DFT results

Compound & Symmetry & System & Theory & Remark & Result \\
\hline
Cu & Fm-3m & oxygen hopping between interstitial positions, at the highest-energy saddle point for 3D diffusion, O coordinated by 4 Cu & r2SCAN & - & O Bader charge -1.06 e; volume of the O atom's Bader basin 8.7 Å3 \\
InGaZnO$_4$ (amorphous, low density, 5.53 g/cm³) & - & O atom (bonded to 1 Ga and 2 Zn at 1.77 to 1.94 Å), defect-free, melt-quenched sample 4 & LAK on r2SCAN geometries & such values missed their lab check; a learned potential made the glass; the sign means little, as η is near 1 & NQCC C_Q for ¹⁷O 4.99 MHz \\
otherwise H-saturated Si(001)(2×1) containing SB steps without rebonding & - & reaction SiH2Cl2(g) → SiH2Cl* + Cl* (dissociative adsorption) at two neighbouring atoms of a step's edge (bare Si and bare Si), cell cross-section 4.73 nm² parallel to the surface & transition-state theory on HSE06-D3(BJ)//r2SCAN+rVV10 & r2SCAN+rVV10 missed its lab check on barriers; a spin crossing wasn't calculated & log10 of the gas-surface reaction rate in s⁻¹ per free site at a reactant gas pressure of 1 Torr and 400 °C 3.2; log10 of the gas-surface reaction rate in s⁻¹ per free site at a reactant gas pressure of 1 Torr and 600 °C 2.8; log10 of the gas-surface reaction rate in s⁻¹ per free site at a reactant gas pressure of 1 Torr and 800 °C 2.6; log10 of the gas-surface reaction rate in s⁻¹ per free site at a reactant gas pressure of 1 Torr and 1000 °C 2.5; log10 of the rate constant in s⁻¹ from the adsorbed state at 400 °C 10.6; log10 of the rate constant in s⁻¹ from the adsorbed state at 600 °C 10.9 \\
[NbOF$_4$(H$_2$O)]- (solvent: water) & - & S = 0 state in a distorted octahedral environment & B3LYP-D4/C-PCM with no outer waters & - & Nb–F bond distance 1.952 Å; bond distance between niobium and the oxo oxygen 1.733 Å; bond length R(Nb–OH₂) 2.464 Å \\
methylated amorphous SiO$_2$ with 2.8 × 10¹⁴ Si-CH$_3$/cm² and 1.4 × 10¹⁴ OH/cm² (SiOCH model) & - & reaction O-H* + Ta(NMe2)5 → O-Ta(NMe2)4* + HNMe2 (Ta(NMe2)5 = pentakis(dimethylamido)tantalum) at a full inhibitor layer of acetic acid (bound by AcOH + OH* → C2H3O2* + H2O; 0.7 per nm²), cell footprint 1.45 nm² & r2SCAN+rVV10 & one patch of a glass that a learned potential made; the slab may have a lower form & Bader atomic charge of the O atom taking part in the reaction, at the transition state -1.54 e; Bader atomic charge of the H atom taking part in the reaction, at the transition state 0.58 e; Bader atomic charge of the Ta atom taking part in the reaction, at the transition state 2.65 e; Bader atomic charge of the N atom taking part in the reaction, at the transition state -1.22 e \\
the product complex of the gas-phase silylation RhCl3 + Si2H6 → Rh(SiH3)Cl2 + SiH3Cl & - & singlet & PBE0-D3(BJ)//ωB97X-D3(BJ) & not checked against measurements; a ground state's spin is unsure & relative enthalpy at 298 K (vs. separated reactants) -294.5 kJ mol⁻¹ \\
I atom transfer from adsorbed SiH$_2$I to the Si-terminated Mo$_3$Si(110) surface, leaving SiH$_2$* & - & - & r2SCAN+rVV10//rev-vdW-DF2 & the same calculation in rev-vdW-DF2 missed its lab check & E$_a$ from the adsorbed reactant 0.23 eV \\
NH2 adsorbed on hydroxylated monoclinic HfO2(-111), with 2.3 terminal OH, 2.3 bridging OH and 2.3 H2O per nm² & - & coverage 0.76 per nm², intact & r2SCAN+rVV10 & - & surface deformation energy 0.19 eV; adsorbate deformation energy 0.04 eV; interaction energy of adsorbate and substrate frozen in their adsorbed geometries -1.31 eV; non-local dispersion part of the adsorption energy -0.16 eV; zero-point energy change upon adsorption (ΔZPE) 0.13 eV; maximum harmonic frequency of the adsorbate 3552 cm-1 \\
amorphous Ta2O5 with 4.7 OH per nm², carrying the product of O-H* + Ru(dmbd)(CO)3 → O-Ru(CO)3(dmbd·H)* & - & H2 adsorbed, cell footprint 1.27 nm² & transition-state theory on ωB97M-V//r2SCAN+rVV10 & not checked against measurements; one patch of a glass that a learned potential made; the precursor's own reaction is doubtful; the slab has a lower form & activation energy of non-dissociative desorption at 250 °C (Arrhenius) 0.05 eV; log10 k$_{des}$ (k$_{des}$ in s⁻¹) for desorption of the intact molecule at 150 °C 12.1; log10 k$_{des}$ (k$_{des}$ in s⁻¹) for desorption of the intact molecule at 250 °C 12.2; log10 k$_{des}$ (k$_{des}$ in s⁻¹) for desorption of the intact molecule at 350 °C 12.3; log10 k$_{des}$ (k$_{des}$ in s⁻¹) for desorption of the intact molecule at 450 °C 12.3 \\
SiO$_2$-on-silicon system with (110) substrate orientation & - & Si atom (bonded to 3 O at 1.62 to 1.64 Å and 1 Si at 2.43 Å; 1.8 Å from the defect's centre; 0.6 Å into the Si from the interface) at a Si vacancy (charge +1; spin moment 1 μB; 1.0 Å into the Si from the interface) in a stack & HSE06 ΔSCF & atoms' shifts narrowly missed their lab check; one small model of the interface; the mean of any spin-split line; atoms move off their sites; the frozen core made Si's shifts 12% too large in test molecules & Si 2p binding energy minus its mean over interior atoms of the silicon without the defect 3.16 eV \\
Al$_3$Sc & Pm-3m & unsupported (100) film with a thickness of 0.61 nm, made, thickness 3 atomic layers, two Al-terminated surfaces, plus an ordered top-side N adlayer, areal density 6 at./nm² & r2SCAN & - & N height above the topmost atom of the film 0.30 Å; smallest N adatom–Al nearest-neighbour separation 2.07 Å; smallest N adatom–Sc nearest-neighbour separation 2.44 Å \\
scission of surface-bound CHCO into surface-bound CH and CO on Mo(110) & - & - & harmonic transition-state theory on optB88-vdW//rev-vdW-DF2 & the same calculation in rev-vdW-DF2 missed its lab check on barriers & log₁₀ of the forward rate constant k$_f$ (s⁻¹) at 200 °C 5.8; log₁₀ of the forward rate constant k$_f$ (s⁻¹) at 300 °C 7.1; log₁₀ of the forward rate constant k$_f$ (s⁻¹) at 400 °C 8.1; log10 of the reverse reaction rate per site in s⁻¹ at unit coverages and 300 °C 3.4 \\
GaN (0001) face bearing H$_2$O on one in four first-layer Ga atoms and OH on all the others, once F has displaced 2.9 OH/nm² & - & simulation cell with a 1.05 nm² cross-section parallel to the surface & r2SCAN+rVV10 & the polar slab has an unscreened field; the starting surface has a lower form & number of back bonds broken in the simulation cell 0.0 \\
TiAl & P4/mmm & 4-atom cell indexing & r2SCAN & not checked against measurements & area-normalized bulk ballistic conductance G$_{bal}$/A along [100] at room temperature 0.853 ×10¹⁵ S/m² \\
wurtzite AlN containing 16.7 at.% neodymium relative to total cations & - & zero stress, one Al$_{40}$Nd$_8$N$_{48}$ special quasirandom structure (SQS) & r2SCAN+rVV10 & - & ε$_⊥$(0) relative to c at fixed strain 10.15; static dielectric tensor component ε$_{33}$ at fixed strain 12.00 \\
amorphous multicomponent oxide with In, Ga and Zn cations in a mole ratio of 1:1:2 & - & In atom (bonded to 5 O; 3.79 Å from the defect) at interstitial H (charge +1; as a hydroxyl; nearest metals In at 2.5 Å, In at 2.6 Å, Zn at 2.7 Å, In at 2.8 Å and Zn at 2.8 Å) & LAK on r2SCAN geometries & such values missed their lab check, which had only other elements; a learned potential made the glass & C_Q(¹¹⁵In) 98 MHz \\
Cl atom loss from gaseous MoO$_2$ClBr to form MoO$_2$Br & - & - & CCSD(T)//ωB97X-D3(BJ) & not checked against measurements; some of this molecule's thresholds have a large triples correction & 0 K bond dissociation energy 4.19 eV \\
anatase TiO$_2$:Te (4 Te_Ti per 8 f.u.) & - & single SQS, zero stress, space group P1 & r2SCAN+rVV10 & not checked against measurements; the anatase cell is partly reconstructed; functionals give different forms of the anatase cell & average bond length at the Te sites 1.930 Å; minimum Te bond distance d$_{min}$ 1.859 Å; ECoN(Te) 3.3; greatest distance of any Te atom from its ideal site 1.11 Å; average bond length at the Ti sites 1.916 Å; minimum Ti bond distance d$_{min}$ 1.765 Å \\
bare Pt(111) & - & MoCl5 adsorbed on a full inhibitor layer of ethanol (bound by EtOH → C2H5O* + ½ H2; 4.2 per nm²), less one molecule per cell,, 1.67 nm² cell & optB88-vdW//r2SCAN+rVV10 & not checked against measurements & non-dissociative adsorption energy (negative if bound) -1.46 eV \\
W((CH3)3CN) adsorbed on Si-terminated tetragonal WSi2(112) & - & - & rev-vdW-DF2 & this method missed its lab check & E$_f$ (vs. W(s), CH$_4$(g), NH$_3$(g), H$_2$(g)) 2.31 eV \\
Pd$_3$Pb$_2$As & Cmc2$_1$ & r2SCAN-relaxed structure, c < b < a & HSE06 & - & mean Fermi velocity v$_F$ 7.50 ×10⁵ m/s \\
gas-phase ion-pair formation e⁻ + Mo(NtBu)2(NH2) → Mo(NtBu)(NH2)⁻ + NtBu⁺ (rearranged) + e⁻ & - & - & PBE0-D3(BJ)//ωB97X-D3(BJ) & not checked against measurements & reaction threshold energy from thermochemistry at 0 K 9.91 eV \\
amorphous TiO$_2$ surface with an OH density of 4.1 nm⁻² & - & reaction O-H* + Ru(PhEt)(Et-chd) → O-Ru(PhEt)(Et-chd·H)* (Ru(PhEt)(Et-chd) = (1-ethyl-1,4-cyclohexadiene)(ethylbenzene)ruthenium), 1.46 nm² surface unit cell, gas-phase pressure of 10 Pa & transition-state theory on optB88-vdW//r2SCAN+rVV10 & r2SCAN+rVV10 missed its lab check on sticking probabilities; a higher saddle may lie on the way; a lower path may exist; one patch of a glass that a learned potential made; the saddle covers only part of the step & base-10 logarithm of the reverse rate coefficient in s⁻¹ at 250 °C 5.6 \\
monoclinic As2Se3 & P21/c & Mo on As's site, on the 4e site with 3 Se neighbours at a mean 2.43 Å & HSE06 & - & r$_{min}$(Mo–Se), charge state q = +2 2.27 Å; Mo displacement from the ideal lattice site, charge state +2 0.84 Å; r$_{min}$(Mo–Se), charge state q = +1 2.37 Å; Mo displacement from the ideal lattice site, charge state +1 0.46 Å; r$_{min}$(Mo–Se), charge state q = 0 2.46 Å; Mo displacement from the ideal lattice site, charge state 0 0.49 Å \\